First-principles data

HSE06@PBE gives a 2D form of γ-indium(II) selenide (1 layer) an E_vac − E_VBM of 6.38 eV. r²SCAN+SOC predicts that the (100) surface of AgTlI2 (space group I4/mcm) (12.3 Å film) has an E_vac − E_VBM of 6.02 eV. rev-vdW-DF2 predicts that the SrCaMgP2(110) surface (space group Cmc21, No. 36) (8.2 Å film) has an E_vac − E_VBM of 3.25 eV. LDA gives the dialuminum tritelluride(010) surface (space group Cc, No. 9) (19.0 Å film) an E_vac − E_VBM of 5.01 eV.